Computed values

r2SCAN run on Mg4P6ON12 [I-43m], (100) surface, top layer a half layer of P, then Mg2N4 finished: surface energy = 2.18 J m⁻²